C2/m Ni3Sn4(100)/Pna2_1 ZnGeN2(120) junction by r2SCAN+rVV10 (remark: this method failed a lab check: work of separation) → work of separation 1.83 J/m²